{"formula": "2H-tungsten(IV) selenide", "sg": "P63/mmc, hexagonal", "case": "complex of oxygen substituting for selenium and oxygen substituting for selenium (OSe–OSe), 2H polytype, at the measured lattice, charge 0, D3h symmetry, local vibrational mode: the highest of 4, shared by the defect's O and O", "xc": "r2SCAN meta-GGA", "harmonic wavenumber ν̃ [cm⁻¹]": 672, "harmonic wavenumber ν̃ of the doubly ¹⁸O-labelled defect (both ¹⁶O replaced) [cm⁻¹]": 634}
{"formula": "amorphous phase of In-Ga-Zn-O with 2:1:3 cation stoichiometry", "case": "O atom (neighbours Ga at 1.88 Å (which has 4 O), In at 2.18 Å (5 O), In at 2.25 Å (4 O), In at 2.34 Å (5 O); 2.6 Å from the defect) at an O vacancy (charge 0; the missing O was bonded to 3 In; nearest metals In at 1.9 Å, In at 2.0 Å, In at 2.6 Å, Ga at 2.7 Å and Ga at 3.2 Å)", "xc": "r²SCAN with half a core hole", "remark": "such values missed their lab check; a learned potential made the glass", "change in oxygen K-edge X-ray absorption onset energy from that of the same atom without the defect [eV]": -0.37, "centre-of-gravity shift of the O K-edge absorption spectrum with respect to the same atom in the defect-free cell [eV]": -0.29}
{"formula": "MgZn7Se8", "sg": "F-43m", "case": "Ta on Mg's site, an ordered alloy", "xc": "r2SCAN meta-GGA", "Ta–Se nearest-neighbour bond length for charge +3 [Å]": 2.41, "Ta off-site displacement, q = +3 [Å]": 0.02, "Ta–Se nearest-neighbour bond length for charge +2 [Å]": 2.46, "Ta off-site displacement, q = +2 [Å]": 0.02, "Ta–Se nearest-neighbour bond length for charge +1 [Å]": 2.52, "Ta off-site displacement, q = +1 [Å]": 0.01}
{"formula": "lone Sb ad-atom on W(110)", "xc": "RPBE", "remark": "the same calculation in r2SCAN+rVV10 missed its lab check on barriers", "lowest-barrier direction's hop activation energy [eV]": 0.597}
{"formula": "nitrogen on the oxygen site near the interface of a-HfO2 on a-InGa3Zn2O8", "case": "6.4 Å into the amorphous InGa3Zn2O8 from interface 1, at a site bonded to 2 Ga + 1 In, Fermi level at the VBM of amorphous InGa3Zn2O8, against N2 molecules and O2 molecules", "xc": "HSE06 hybrid DFT", "remark": "one site in one model; not checked against measurements", "E_form(q = +1) [eV]": 2.82, "E_form(q = 0) [eV]": 4.44, "E_form(q = -1) [eV]": 6.19}
{"formula": "pristine RuAl(110)", "case": "ordered monolayer of the phosphonic acid C12H24F3O3P (R-PO(OH)2 → RPO3H* + ½ H2, R = 12,12,12-trifluorododecyl), surface density 3.99 molecules per nm², 1 in each cell", "xc": "rev-vdW-DF2", "remark": "r2SCAN+rVV10's magnetism here may be an artefact", "number of tail bonds in the gauche conformation [per cell]": 0, "average number of bonds formed with the substrate [per molecule]": 2, "mean bond length between adsorbate O and surface Ru [Å]": 2.16}
{"formula": "clean Si(001)-2×1 covered by a two-atomic-layer Ge overlayer", "case": "reaction SiH3CH3(g) → SiH2CH3* + H* (dissociative adsorption) at the two atoms of one dimer (bare Ge and bare Ge), 2.36 nm² surface cell", "xc": "transition-state theory on rev-vdW-DF2//r²SCAN+rVV10", "remark": "r2SCAN+rVV10 missed its lab check on barriers; a lower path may exist", "log10 of the rate coefficient in s⁻¹ for crossing the barrier out of the adsorbed state at 800 °C": 8.8, "log10 of the rate coefficient in s⁻¹ for crossing the barrier out of the adsorbed state at 1000 °C": 9.4}
{"formula": "bare (110)-oriented molybdenum surface", "case": "ordered monolayer of the thiol C6H6S (R-SH → RS* + ½ H2, R = phenyl)", "xc": "BEEF-vdW on rev-vdW-DF2 geometries", "remark": "this kind of calculation missed its lab check; at one density or more, a ring has leant over, and binds through its carbons", "coverage Γ of lowest E per molecule (tested at 3.58, 4.09 and 4.77) [molecules/nm²]": 4.77}
{"formula": "OH-terminated α-Al2O3(0001) with 15.3 bridging OH nm⁻²", "case": "band of the Hf-O stretch of O bonded to two Al and Hf (mixed with the Al-O stretch of O bonded to two Al and Hf; one mode per cell) at the reacting site after the step O-H* + HfBr4 → O-HfBr3* + HBr, cell area 1.4 nm²", "xc": "r²SCAN+rVV10", "remark": "such values missed their lab check in r2SCAN+rVV10; the product may have lower forms", "band position (harmonic approximation) [cm⁻¹]": 762, "harmonic frequency ω of the deuterated analog (D for H) [cm⁻¹]": 759}
{"formula": "HfO2/SiO2 on a (001)-oriented silicon substrate", "case": "Hf atom (bonded to 6 O at 1.97 to 2.20 Å; 4.9 Å into the amorphous HfO2 from the SiO2/HfO2 interface nearest the channel's upper face) in a stack", "xc": "PBEsol ΔSCF on HSE06 geometries", "remark": "atoms' shifts narrowly missed their lab check; one small model of the interface; a final state kept from drawing electrons into an empty level; the frozen core made Hf's shifts 21% too large in test molecules", "Hf 4f core-electron binding energy shift (ΔCEBE), with the a-HfO2 interior average set to zero [eV]": 0.05, "initial-state (IS) term of the Hf 4f core-level shift (CLS) with the mean line inside the amorphous HfO2 taken as zero [eV]": 0.06, "final-state contribution to the Hf 4f core-level shift relative to the mean line inside the amorphous HfO2 [eV]": -0.01}
{"formula": "reaction Ru(PhEt)(chd)* → Ru(chd)* + PhEt* on Ru(10-15) precovered with 1.2 PhEt per nm²", "case": "1.69 nm² cell, PhEt: ethylbenzene, chd: 1,3-cyclohexadiene", "xc": "optB88-vdW//rev-vdW-DF2", "remark": "the same calculation in rev-vdW-DF2 missed its lab check on clean surfaces' barriers; the saddle has no imaginary mode on a rigid slab; the clean surface's value is doubtful", "change in apparent activation energy relative to the clean surface, both measured from the gas phase [eV]": 0.53}
{"formula": "monoclinic zirconium(IV) oxide", "case": "yttrium substituting for zirconium (YZr), charge 0, spin 1/2, about C1 symmetry, nucleus: O with 3 Zr at 2.06 to 2.18 Å, 2.68 Å from the atom with the most spin", "xc": "HSE06 hybrid DFT", "remark": "a lower, rearranged state exists; the sign means little, as η is near 1", "CQ(¹⁷O) [MHz]": 0.91, "asymmetry parameter η": 0.97}
{"formula": "wurtzite zinc monoxide", "case": "antimony substituting for zinc (SbZn), net charge +2, 1 unpaired e⁻, 1E20 defects/cc, temperature 300 K, relaxation-time approx., free-carrier scattering omitted", "xc": "PBEsol (partly with r²SCAN force constants) + T-matrix and Boltzmann transport", "remark": "the same calculation in r2SCAN missed its lab check on dopants that give free carriers; the defect's scattering is probably a little low; leaves out scattering by the defect's spin or reorientation", "frequency below which phonons contribute 50% of κL [THz]": 2.3, "phonon MFP at 50% thermal conductivity accumulation [nm]": 35}
{"formula": "N-decorated V_O near the interface between amorphous HfO2 and monolayer MoS2", "case": "within non-crystalline HfO2, 1.1 Å from interface no. 1", "xc": "r²SCAN+rVV10", "remark": "one site in one model; the defect moves or rebonds away from this site; a lower structure may be missing; not checked against measurements", "passivation reaction energy (exothermic negative), exchanging atoms with N2 gas molecules, Fermi level at mid-gap of monolayer MoS2 [eV]": 2.21, "passivation reaction energy (negative if exothermic) from NH3, releasing 3/2 H2 (Fermi level at mid-gap of monolayer MoS2) [eV]": 3.20}
{"formula": "amorphous gallium zinc oxide with an atomic Ga:Zn ratio of 1:5", "case": "O atom (bonded to 4 Zn; 2.91 Å from the defect) at an O vacancy holding one H (charge -1; as H on metal; the missing O was bonded to 4 Zn; nearest metals Zn at 1.6 Å, Zn at 1.7 Å, Zn at 1.7 Å, Zn at 2.2 Å and Zn at 3.5 Å)", "xc": "r2SCAN meta-GGA", "remark": "not checked against measurements; a learned potential made the glass; metals trap two of the electrons, and in HSE06 such forms are almost never as stable as charge +1; without the cell's charged background, about 0.2 eV higher per unit of positive charge; with the core hole its sign may differ", "initial-state O 1s core-level shift (CLS) from the mean O binding energy in the defect-free film [eV]": 0.27, "initial-state ΔBE(O 1s) vs. the same atom without the defect [eV]": 0.10}
{"formula": "wet-etch scission of the Si-O bond in the silicon oxynitride cluster Si(NH2)2(OH)-OSiH3 by HF plus H3PO4", "case": "microsolvated by 3 additional H2O, c(preassociated etchant) = 1 mol/L, associative path", "xc": "ωB97M-V/SMD//B3LYP-D4", "remark": "this method missed its lab check; no saddle was found, so a constrained structure stands in for it", "ΔG‡(TS1) vs. separated reactants (Si–F formation, 25 °C) [kJ/mol]": 3.8}
{"formula": "gas-phase abstraction from Zn(C2H5)2 by atomic oxygen to form Zn(C2H4)(C2H5) and OH", "xc": "ωB97X-D3(BJ)", "entropy of reaction at 298 K and 1 bar [J/(mol K)]": 25.3, "zero-point vibrational energy contribution to the heat of reaction [kJ/mol]": -15.4}
{"formula": "clean InAs(110) surface", "case": "N atom (in H3N2; bonded to 2 H and N, and to In of the surface) of the adsorbed product of the step N2H4 → NHNH2* + H* (N2H4 dissociates at a bond to H), adsorbed at an areal density of 0.64/nm²", "xc": "r²SCAN ΔSCF on r²SCAN+rVV10 geometries", "remark": "not checked against measurements; the product may have lower forms", "N 1s CLS vs. the N site with 2 H and one N as bonded neighbors in gas-phase N2H4 [eV]": -1.18, "N 1s chemical shift in the initial-state approximation, referenced to nitrogen bonded to 2 H and one N in the free N2H4 molecule [eV]": 1.95, "core-hole screening contribution to the N 1s binding energy shift with respect to N bound to 2 H and another N in gaseous N2H4 [eV]": -3.13}
{"formula": "baddeleyite-type hafnium(IV) oxide", "case": "complex of titanium substituting for hafnium and a missing oxygen atom (TiHf–VO), O site with 3 Hf ligands, mean bond length 2.08 Å, net spin moment 1 μB when the charge is +1 and 2 μB when it is 0", "xc": "HSE06 hybrid DFT", "transition level ε(+/0) measured from the VBM [eV]": 4.18, "transition level ε(+/0) measured down from the CBM [eV]": 1.54}
{"formula": "clean Si(100)-p(2×2) surface with asymmetric dimers", "case": "C atom (in C8H21N2Si; bonded to 3 H and C; one of 6 alike) of reacted SiH2(NHtBu)2 (split into C8H21N2Si (on Si) and H (on Si)), adsorbed at an areal density of 0.42/nm²", "xc": "r²SCAN on r²SCAN+rVV10 geometries", "remark": "other products may be lower", "Bader effective charge of carbon in the ground state [e]": -0.05, "final-state partial charge on C from Bader analysis, including the charge of the core hole [e]": -1.13, "adsorbate Bader electron gain in the core-hole state (overstates charge transfer)": 0.23, "range of initial-state C 1s core-level shifts among like atoms (max − min) [eV]": 0.46}
{"formula": "Al8SbAs7", "sg": "F-43m, cubic", "case": "interstitial oxygen (O_i), atomically ordered alloy", "xc": "DD-RSH-CAM", "O–Al nearest-neighbour bond length for charge +1 [Å]": 1.80, "O–Al nearest-neighbour bond length for charge 0 [Å]": 1.89, "O–Al nearest-neighbour bond length for charge -1 [Å]": 1.90, "O–Al nearest-neighbour bond length for charge -2 [Å]": 1.95}
{"formula": "isolated Ag adatom on the bare MgO(100) surface", "xc": "transition-state theory on rev-vdW-DF2 with r²SCAN+rVV10's prefactor", "remark": "the same calculation in r2SCAN+rVV10 missed its lab check on barriers; only a scale, as the barrier is under 3 kT", "jump rate per path along the easiest diffusion direction at 250 °C [s⁻¹]": 4.1e+10, "jump rate per path along the easiest diffusion direction at 400 °C [s⁻¹]": 7.5e+10}
{"formula": "vanadium on Mo's site beside O on Te's site in free-standing monolayer 2H-MoTe2", "xc": "dielectric-dependent range-separated hybrid r²SCAN", "remark": "a charge is only barely stable; such values missed their lab check", "transition level ε(+/0) measured from the VBM [eV]": 0.08, "transition level ε(+/0) measured down from the CBM [eV]": 1.82, "defect level ε(+1/0) with respect to the vacuum level [eV]": -5.32}
{"formula": "thermal MoSi2 ALD on Si-terminated hexagonal MoSi2(10-11) using a MoCl4/SiH3CH3 pulse sequence", "case": "doses: 10 Pa for 2 s then 100 Pa for 10 s, with 5 s purges", "xc": "a mean-field microkinetic model on rev-vdW-DF2 (worse than guessing on published processes)", "remark": "this model missed its lab check; some by-products' volatility is assumed; saturation is unsure, as dense layers rebuild the surface; no growth of MoSi2, with solid C favoured; that may be false, as this functional puts deposition too far uphill", "net Mo deposition per ALD cycle at 200 °C [atoms/nm²]": 0.079, "net Si deposition per ALD cycle at 200 °C [atoms/nm²]": 0.026}
{"formula": "homogeneous gas reaction in which TiHCl3 and BH3 swap ligands to yield TiH2Cl2 and BH2Cl", "xc": "collision-limit rate theory on CCSD(T)//ωB97X-D3(BJ)", "remark": "not checked against measurements; no saddle was found, and the real rate may be far lower; the pair may be trapped as a complex", "base-10 logarithm of an upper limit to the limiting high-pressure rate constant k∞ in cm³ molecule⁻¹ s⁻¹ at 100 °C": -23.1, "base-10 logarithm of an upper limit to the limiting high-pressure rate constant k∞ in cm³ molecule⁻¹ s⁻¹ at 200 °C": -19.9, "base-10 logarithm of an upper limit to the limiting high-pressure rate constant k∞ in cm³ molecule⁻¹ s⁻¹ at 300 °C": -17.8, "base-10 logarithm of an upper limit to the limiting high-pressure rate constant k∞ in cm³ molecule⁻¹ s⁻¹ at 400 °C": -16.3}
{"formula": "aqueous cleavage of the Si-O bond of SiF3-OAl(OH)3⁻ (a cluster model of a silicate of Al) by HF with H3O⁺", "case": "microsolvated by 3 additional H2O, c(preassociated etchant) = 1 mol/L, associative path", "xc": "ωB97M-V/SMD//B3LYP-D4", "remark": "this method missed its lab check; the metal has fewer neighbors than in many solids, so may react far more easily than its film; the metal may hold too few waters; forms with a further bridge, which can be much lower, were left out", "ΔE‡_elec(gas) contribution to ΔG‡ (25 °C) [kJ/mol]": 7.3, "solvation part of ΔG_act (continuum model, T = 25 °C) [kJ/mol]": 39.4, "zero-point component ΔE_ZPE of the Gibbs activation energy at 25 °C [kJ/mol]": -2.8, "finite-temperature enthalpy correction to the Gibbs free energy barrier (without ZPVE) at 25 °C [kJ/mol]": 1.0, "entropic barrier −TΔS‡ at 25 °C [kJ/mol]": -3.3}
{"formula": "β-Si3N4(0001) surface terminated with 6.0 NH2 and 6.0 NH per nm²", "case": "band of the Hf-N stretch of NH2 bonded to Hf (mixed with the rock of CH3 bonded to N; 2 modes per cell) at the reacting site before the step N-Hf(NH2)(NMe2)2* + NH3 → N-Hf(NH2)2(NMe2)* + HNMe2 (earlier: Hf(NMe2)4 binds at N-H and loses NMe2 as HNMe2, then NH3 replaces the grafted group's NMe2 with NH2, releasing HNMe2), cell area 1.5 nm²", "xc": "r²SCAN+rVV10", "mean bond distance of the stretching bonds [Å]": 2.106, "bond-projected interatomic force constant in Cartesian coordinates [eV/Å²]": 13.1}
{"formula": "Pt at the Cu(111)/TiN(111) coincidence interface with Ti-terminated TiN", "case": "substitutional at the Cu site under greatest compression, 0.66 nm² per solute, 4:3 supercell matching, rotation 30°, in-plane strain in TiN of -2.4% and -2.4%", "xc": "r2SCAN meta-GGA", "remark": "not checked against measurements; an idealized interface, with no sites tried inside the TiN", "energy of the segregated solute minus that of the solute on a substitutional site in bulk Cu [eV]": -0.02}
{"formula": "cubic scandium sesquioxide", "sg": "Ia-3, cubic", "case": "complex of interstitial hydrogen and interstitial hydrogen (H_i–H_i), charge 0, C1 symmetry, local vibrational mode: the highest of 4, mainly a stretch of H-H", "xc": "r2SCAN meta-GGA", "remark": "the structure may be metastable in r2SCAN", "harmonic wavenumber ν̃ [cm⁻¹]": 4295, "harmonic LVM frequency ω after D substitution of both H atoms in the defect [cm⁻¹]": 3039}
{"formula": "amorphous indium gallium oxide with an atomic In:Ga ratio of 1:2", "case": "O atom (bonded to 1 In and 2 Ga; 3.51 Å from the defect) at interstitial H (charge -1; as a hydroxyl; nearest metals Ga at 2.4 Å, Ga at 2.5 Å, Ga at 2.8 Å, In at 2.9 Å and In at 3.2 Å)", "xc": "HSE06 on r²SCAN geometries", "remark": "such values missed their lab check; a learned potential made the glass; metals trap two of the electrons, and in HSE06 such forms are almost never as stable as charge +1; includes a lasting rearrangement of the glass", "¹⁷O quadrupole coupling constant (C_Q) [MHz]": 4.70}
{"formula": "Zn2SnO4 (P4122) doped with 1.5×10^21 cm^-3 In on Zn sites (6.25% substitution)", "case": "neutral dopant in a periodic supercell, site coordinated by 6 O, undoped r2SCAN lattice parameters, site symmetry 2, without SOC", "xc": "LAK on r²SCAN geometries", "remark": "not checked against measurements; another form is close in energy, and other methods may prefer it", "electron Fermi energy (EF − Ec) with the donors replaced by host atoms and their electrons compensated by jellium [eV]": 1.366}
{"formula": "gas-phase oxidative addition CuCp + SiH2Cl2 → CuH(SiHCl2)Cp", "xc": "transition-state theory with Eckart tunneling on ωB97M-V//ωB97X-D3(BJ)", "remark": "this method missed its lab check on rates; part of the path wasn't followed, so the barrier may be higher; needs a change of spin, so may be far slower; may be far slower at low pressure; a path in another spin may be far faster", "common logarithm of the limiting high-pressure second-order rate constant in cm³/(molecule·s) at 100 °C via the triplet pathway": -38.2, "common logarithm of the limiting high-pressure second-order rate constant in cm³/(molecule·s) at 200 °C via the triplet pathway": -32.9, "common logarithm of the limiting high-pressure second-order rate constant in cm³/(molecule·s) at 300 °C via the triplet pathway": -29.4, "common logarithm of the limiting high-pressure second-order rate constant in cm³/(molecule·s) at 400 °C via the triplet pathway": -26.9}